Simulation summary

FePd2Au (I4/mmm) / r2SCAN meta-GGA / volume per atom: 15.0 Å^3/atom